Computed values

formula  space group  case  method  result
Cr7Ge  Pm-3  -  PBEsol  formation energy -0.01 eV per atom
rhombohedral Au₃Pt₂  R3̄m, rhombohedral  P = 2 GPa  rMS-RPBEl  volume 16.0 Å³ per atom